First-principles data

compound  space group  case  functional  remark  result
Pca2₁ ZrO<sub>2</sub> with 3.12% Sc on cation sites and 1.56% F on anion sites  -  fully relaxed, single Zr<sub>31</sub>ScO<sub>63</sub>F SQS  r²SCAN+rVV10  -  cell volume normalized per cation site 33.88 Å^3; mean anion polar displacement (fluorite reference) 0.287 Å
the aqueous cleavage of the Ga-O bond of Ga(OH)2(H2O)-OGa(OH)2(H2O) (a cluster model of Ga2O3) by water (helped by NH3)  -  3 further explicit waters, etchant at 1 mol/L, hydrolysis  ωB97M-V/C-PCM//B3LYP-D4  this method missed its lab check; the metal has fewer neighbors than in many solids, so may react far more easily than its film; the metal may hold too few waters; ωB97M-V's barriers on metals are below measured ones; forms with a further bridge, which can be much lower, were left out  Gibbs free energy of activation ΔG‡ at 25 °C for the greatest climb from the reactants or any previously reached minimum 29.5 kJ/mol; per-bond log10 TST rate (rate in s⁻¹) for 1 M etchant at T = 25 °C 7.6
bare Ru(0001)  -  reaction [C6H17N2Si]* + MoO2Cl2 → Cl* + [C6H17N2Si]MoO2Cl* at a full inhibitor layer of bis(dimethylamino)dimethylsilane (bound by SiMe2(NMe2)2 → SiC6H17N2* + ½ H2; 1.9 per nm²), 1.57 nm² cell, gas at 10 Pa  transition-state theory on optB88-vdW//r²SCAN+rVV10  not checked against measurements; from a constrained structure, not a true saddle; the adsorbed precursor is ionized, so this holds only at about one per cell; the product can fall back, so it assumes a further step that takes 1 s; with estimated vibrations  base-10 logarithm of the per-site net rate in s⁻¹ at 250 °C, assuming no competing reactions -5.9; base-10 logarithm of the per-site net rate in s⁻¹ at 400 °C, assuming no competing reactions -7.6; base-10 logarithm of the per-site net rate in s⁻¹ at 550 °C, assuming no competing reactions -8.7
perovskite SrTiO3 with 1 C for Ti in 8 formula units  -  stress-free, space group P1, pseudocubic axes a ≤ b ≤ c  PBEsol on r²SCAN+rVV10 geometries  not checked against measurements  ⟨Z*<sub>aa</sub>⟩ of Sr 2.54 e; ⟨Z*<sub>bb</sub>⟩ of Sr 2.57 e; mean cc component of the Born effective charge tensor of Sr 2.57 e; ⟨Z*<sub>aa</sub>⟩ of Ti 6.28 e; ⟨Z*<sub>bb</sub>⟩ of Ti 6.29 e; mean cc component of the Born effective charge tensor of Ti 6.23 e
t-phase (P42/nmc) ZrO<sub>2</sub> with Al dopants on 6.25% of cation sites and both compensating (1.56%) and uncompensated (1.56%) vacancies on the O sublattice  -  fully relaxed, single Zr<sub>30</sub>Al<sub>2</sub>O<sub>62</sub> SQS  r²SCAN+rVV10  -  mean Bader charge on Al atoms 2.58 e; mean Bader charge on Zr atoms 2.65 e; mean Bader charge on O atoms -1.37 e
Ir (fcc)/MoSi<sub>2</sub> (C11b) interface in the (111)/(110) orientation  -  bottom-up layer order, 3:1 surface-cell ratio, up to 2.2% applied strain, close-packed rows parallel  r2SCAN  this method missed its lab check; an idealized interface  work of adhesion between bottom Ir and top MoSi<sub>2</sub> 4.61 J/m²
amorphous In-Ga-Zn oxide (In:Ga:Zn = 1:1:4)  -  O atom (bonded to 2 In and 2 Zn; 3.56 Å from the defect) at interstitial H (charge -1; as a hydroxyl; nearest metals Ga at 2.5 Å, Zn at 2.7 Å, In at 2.8 Å, Ga at 3.4 Å and Zn at 3.6 Å)  r2SCAN  such values missed their lab check; a learned potential made the glass; metals trap two of the electrons, and in HSE06 such forms are almost never as stable as charge +1; includes a lasting rearrangement of the glass  C_Q (e²qQ/h) of ¹⁷O 2.33 MHz; electric field gradient asymmetry parameter 0.59
dissociation of adsorbed CHCH<sub>2</sub>CHC into adsorbed CCH<sub>2</sub>CHC and H on Ir(211)  -  -  harmonic transition-state theory on RPBE//rev-vdW-DF2  -  log10 k<sub>fwd</sub> (s⁻¹) at 200 °C 11.2; log10 k<sub>fwd</sub> (s⁻¹) at 300 °C 11.6; log10 k<sub>fwd</sub> (s⁻¹) at 400 °C 11.8; log₁₀(k_−1/s⁻¹), reverse step, per site with θ = 1 for each reacting adsorbate, T = 300 °C 5.4
zincblende GeSi  -  oxygen at an interstitial site, ordered approximant, zero net defect charge  PBEsol  from a small supercell, whose images affect the defect strongly; rough, as an atom is too loosely held to be harmonic  bond-stretching force constant k between O and its nearest Si neighbor 26.5 eV/Å²; bond-stretching force constant k between O and its nearest Ge neighbor 16.6 eV/Å²; k<sub>stretch</sub>(O–Ge) for the 2nd closest Ge atom to O 1.4 eV/Å²; k<sub>stretch</sub>(O–Si) for the 2nd closest Si atom to O 0.9 eV/Å²; O–Si stretching force constant for the 3rd nearest Si atom 0.9 eV/Å²
La<sub>3</sub>Tl<sub>5</sub>  Cmcm  r2SCAN cell and atomic positions, with c > a > b  r²SCAN + SOC  -  ballistic conductance per unit area across the (111) plane 0.193 ×10¹⁵ S/m²
an O vacancy with added 2 H near the interface of amorphous SiO2 on amorphous InGaZnO4 (model 2)  -  5.7 Å into the amorphous SiO2 from interface 2  r2SCAN  one site in one model; a metastable level in HSE06; the same calculation in HSE06 missed its lab check  trap energy E<sub>T</sub> − E<sub>V</sub> for the +2/0 transition, with respect to the a-InGaZnO<sub>4</sub> valence band 0.60 eV
GaAs (F-43m) with C on 6.25% of the Ga sites (1.4×10²¹ cm⁻³)  -  periodic array of neutral dopants, at the undoped r2SCAN lattice, no spin-orbit coupling  TASK on r²SCAN geometries  not checked against measurements; its carriers are neither clearly free nor bound  valence-band shift ΔE<sub>v</sub> relative to the undoped crystal, aligned at the host cores -0.038 eV; unfolded spectral weight of the valence band maximum 94 %; VBM weight on C 1.1 %; VBM exchange splitting ΔE<sub>ex</sub> (minority − majority) 0.012 eV
a 5-atom Ta cluster on TiN(111), with a full layer of O in the places of the next N  -  lowest form found, unreacted with the surface  r²SCAN+rVV10  this method missed its lab check; a larger cell may hold a lower, longer shape; rests on an intact structure that is metastable against reacting with the surface; an idealized termination  cluster binding energy per atom vs. separated adatoms on the surface (positive = bound) 0.12 eV; energy per atom relative to the bulk metal 2.35 eV; cluster binding energy per atom with respect to atoms in vacuum (> 0 if bound) 5.95 eV; fragmentation energy, N → 3 + 2 atoms, both fragments adsorbed 3.12 eV
reaction AsN⁺(g) → As(g) + N⁺(g)  -  parent molecule: arsenic mononitride  ωB97M-V//ωB97X-D3(BJ)  not checked against measurements  fragmentation energy at 0 K 8.04 eV
the reaction SiBrI2* → SiI2* + Br* on Si-terminated TiSi(210) (axes b < c < a)  -  -  harmonic transition-state theory on optB88-vdW//rev-vdW-DF2  the same calculation in rev-vdW-DF2 missed its lab check on barriers; a bond is so stretched that an adsorbate may be little more than its pieces; no saddle was found on the path  log₁₀(k_−1/s⁻¹), reverse step, per site with θ = 1 for each reacting adsorbate, T = 300 °C 10.4
reaction AlCl2(OCH2CF3)(g) + e⁻ → AlCl2(g) + OCH2CF3⁻(g)  -  -  B2GP-PLYP-D3(BJ)//ωB97X-D3(BJ)  not checked against measurements  reaction threshold energy from thermochemistry at 0 K 2.55 eV
wurtzite AlN with Sc on 8.33% of the cation sites  -  stress-free, one quasi-random Al44Sc4N48 cell, single domain  PBEsol  -  stiffness matrix element C11 352 GPa; stiffness matrix element C12 140 GPa; stiffness matrix element C13 116 GPa; stiffness matrix element C33 303 GPa; stiffness matrix element C44 106 GPa
an adatom of Na on free-standing monolayer 1T-HfS2  -  -  r²SCAN+rVV10 + SOC  a shallow level, mostly set by the cell's size; depends on the cell's size; such values missed their lab check  (0/+1) level relative to the valence band maximum 1.34 eV; (0/+1) level's depth below the conduction band minimum 0.22 eV; charge-state transition energy E(+1/0) on the absolute vacuum scale -5.30 eV
180° ferroelectric domain wall parallel to (100) in the polar orthorhombic (Pca2_1) phase of HfO<sub>2</sub>  -  with the tetragonal pattern reversed and the polar layers in register, strained across the polar axis by +3% along a and 0% along b  HSE06 on r²SCAN+rVV10 geometries  not checked against measurements  E<sub>DW</sub> 402.6 mJ/m²; barrier for the whole domain wall to move one step, with oxygen crossing the cation plane 29.7 mJ/m²
gas-phase ion-pair formation e⁻ + InMe(NMe3) → InMe⁻ + NMe3⁺ + e⁻  -  -  B2GP-PLYP-D3(BJ)//ωB97X-D3(BJ)  not checked against measurements  reaction threshold energy from thermochemistry at 0 K 8.12 eV
Ge  Fd-3m  Ge PKA, E<sub>PKA</sub> = 51.4 eV, one run, T = 0 K, 144 atoms, CN = 4 (Ge), initial velocity along [-0.04 -0.73 1], 35° off the PKA→bonded neighbor vector, impact parameter b = 0.6 Å to Ge 4.0 Å ahead  r2SCAN  not checked against measurements  stored energy of the relaxed damage 6.24 eV
free-standing (100) slab of monoclinic (P21/c) ZrO<sub>2</sub> with 6 cation layers  -  2 HCl adsorbed on each surface per 28 Å² cell  r²SCAN+rVV10  not checked against measurements; sensitive to the arrangement of H; the k-mesh can miss a band edge  EA (bulk band edge, mean of both faces) 4.50 eV
TiSi<sub>2</sub>  Fddd  C54 cell with b < a < c, [001] tension with full relaxation of lateral and shear stresses  r2SCAN  past the first instability in r2SCAN  lateral strain in the [100] direction at 10% elongation -0.7 %; lateral strain in the [100] direction at 12.5% elongation -1.0 %; lateral strain in the [100] direction at 15% elongation -1.3 %; lateral strain in the [100] direction at 17.5% elongation -1.5 %; lateral strain in the [100] direction at 20% elongation -2.0 %; lateral strain in the [100] direction at 22.5% elongation -2.4 %
Ruddlesden-Popper Sr4Ti3O10 with 2 Al for Ti and 1 O vacancy in 2 formula units  -  lowest arrangement found, stress-free, space group Amm2, the ideal Ruddlesden-Popper cell's axes a ≤ b  r²SCAN+rVV10  not checked against measurements  a-axis length 3.839 Å; lattice parameter b 3.839 Å; c-axis lattice constant 28.105 Å; volume per f.u. 207.15 Å^3; ⟨B–X–B⟩ angle (B = octahedral cation, X = bridging anion) 172.3 deg
amorphous In-Ga-Zn-O (In:Ga:Zn = 1:1:2)  -  Ga atom (bonded to 4 O at 1.80 to 1.89 Å), non-defective cell, melt-quench realization 3  r2SCAN  such values missed their lab check; a learned potential made the glass  quadrupole interaction constant C_Q of the ⁷¹Ga nucleus 16.2 MHz; electric field gradient asymmetry parameter 0.71
Ni<sub>2</sub>Si(012) slab  Pnma  outer planes as cut: Si/Si/Ni/Ni at depths of 0.0/0.1/0.4/0.5 Å, axes: 5.0 × 3.7 × 7.0 Å  RPBE//rev-vdW-DF2  not checked against measurements  E<sub>surf</sub> (at mid-range chemical potentials) 1.7 J/m²
BF<sub>2</sub>-OSi(OH)<sub>3</sub> + HF reaction in water (B–O cleavage, borosilicate glass cluster model)  -  associative pathway, 3 additional explicit waters, etchant concentration 1 mol/L  ωB97M-V/C-PCM//B3LYP-D4  this method missed its lab check; no saddle was found, so a constrained structure stands in for it  Gibbs energy of the B–O cleavage/H-transfer transition state TS2 at 25 °C relative to the reactants at infinite separation 43.2 kJ/mol
gas-phase DI channel e⁻ + NO<sub>3</sub> → 2e⁻ + NO<sub>2</sub>⁺ + O  -  parent molecule: the neutral radical of the nitrato ligand  PBE0-D3(BJ)//ωB97X-D3(BJ)  not checked against measurements  reaction threshold energy from thermochemistry at 0 K 11.91 eV
STHs (O-O peroxide defect, q = +2) in a-In-Ga-O (In/Ga = 1/2)  -  -  HISS  a learned potential made the glass; not checked against measurements, and a related check on crystals missed  site-to-site standard deviation of the +2/0 thermodynamic transition level (sites at the valence band edge) 0.20 eV; standard deviation of the (+2/0) charge transition level above the VBM, across sites at the top of the valence band 0.14 eV
gas-phase dissociative electron attachment e⁻ + Si(NH2)(OMe)3 → Si(NH2)(OMe)2⁻ + OCH3  -  -  PBE0-D3(BJ)//ωB97X-D3(BJ)  not checked against measurements  reaction threshold energy from thermochemistry at 0 K 3.89 eV
HfZrO<sub>4</sub>  Pc  lanthanum dopant on a hafnium site, polar orthorhombic phase, Hf and Zr in alternate (001) planes, charge -1, atom: Zr with 7 O at 2.02 to 2.35 Å, 3.7 Å from the defect  HSE06 ΔSCF on r²SCAN geometries  such values missed their lab check, which had only other elements  ΔE<sub>B</sub>(Zr 3d) relative to the perfect crystal -0.33 eV
(001)-oriented ferroelectric KNbO<sub>3</sub> film (P4mm) sandwiched between short-circuited rhodium-terminated RhAl(001) electrodes  -  17 cation layers, KO-terminated, CsCl-type RhAl strained to match the film, abrupt interfaces, single domain, layers numbered from the interface the polarization points away from  r²SCAN+rVV10  not checked against measurements; the electrode is strained by up to 5.6%  Bader charge averaged over the cations in cation plane 7 0.83 e; Bader charge averaged over the cations in cation plane 8 2.86 e; Bader charge averaged over the cations in cation plane 9 0.83 e; Bader charge averaged over the cations in cation plane 10 2.87 e; Bader charge averaged over the cations in cation plane 11 0.83 e; Bader charge averaged over the cations in cation plane 12 2.86 e